- Re (#194), stretched along [10-10], otherwise unconstrained: r2SCAN meta-GGA (remark: in r2SCAN the structure is unstable, or nearly so, even before it's strained) initial modulus of elasticity 478 GPa